DFT results

Calculations on hexagonal SmZnGa (P6<sub>3</sub>/mmc, #194) with r2SCAN meta-GGA yield a formation enthalpy of -0.65 eV/atom.
Calculations on monoclinic Na<sub>2</sub>MnTi<sub>2</sub>Se<sub>6</sub> (C2/m, #12) with r2SCAN meta-GGA yield a formation enthalpy of -1.26 eV/atom.
Calculations on Sc3Mg4Pd4 (Immm) with r2SCAN meta-GGA yield a formation enthalpy of -0.60 eV/atom.
Calculations on monoclinic Y<sub>2</sub>Mo<sub>3</sub>Si<sub>4</sub> (P2<sub>1</sub>/c, #14) with r2SCAN meta-GGA yield a formation enthalpy of -0.69 eV/atom.
With r2SCAN+rVV10, we obtain for rhombohedral KCd<sub>4</sub>SbP<sub>2</sub> (R-3m, #166) a formation enthalpy of -0.27 eV/atom.
Calculations on tetragonal MnPt<sub>5</sub>Ga (P4/mmm, #123) with r2SCAN meta-GGA yield a formation enthalpy of -0.47 eV/atom.
Calculations on orthorhombic Hf<sub>3</sub>Ga<sub>4</sub> (Cmcm, #63) with r2SCAN meta-GGA yield a formation enthalpy of -0.52 eV/atom.
Calculations on YB5O9 (P21/c) with r2SCAN meta-GGA yield a formation enthalpy of -2.83 eV/atom.
Calculations on monoclinic SrGaH<sub>4</sub>I (C2/m, #12) with r2SCAN meta-GGA yield a formation enthalpy of -0.56 eV/atom.
Calculations on tetragonal Cs<sub>2</sub>AuBr<sub>4</sub> (P4/mmm, #123) with r2SCAN+rVV10 yield a formation enthalpy of -1.25 eV/atom.
With r2SCAN meta-GGA, we obtain for hexagonal HfAgZn (P-6m2, #187) a formation enthalpy of -0.09 eV/atom.
With r2SCAN+rVV10, we obtain for C4H3N3 (Pc) a formation enthalpy of 0.07 eV/atom.